compound	space group	method	result
FeSe2	Pa-3	r2SCAN	EFG tensor eigenvalue Vzz for Fe -4.12 ×10²¹ V/m²; electric field gradient asymmetry η at the iron nucleus 0.00; EFG tensor eigenvalue Vzz for Se 31.5 ×10²¹ V/m²; electric field gradient asymmetry η at the selenium nucleus 0.00
Cr-Au-Zn compound CrAu₁₄Zn	Amm2	r2SCAN	EFG tensor eigenvalue Vzz for Cr -1.72 ×10²¹ V/m²; electric field gradient asymmetry η at the chromium nucleus 0.80; Cr quadrupolar coupling magnitude 6.23 MHz; highest nuclear quadrupole resonance frequency of chromium 3.43 MHz; EFG tensor eigenvalue Vzz for Zn 1.12 ×10²¹ V/m²; electric field gradient asymmetry η at the zinc nucleus 0.96